First-principles data

[r2SCAN] orthorhombic Y₃C (Immm, No. 71): bulk modulus B = 57 GPa
[r2SCAN] monoclinic Cr₃NiP₄ (Pm, No. 6): bulk modulus B = 111 GPa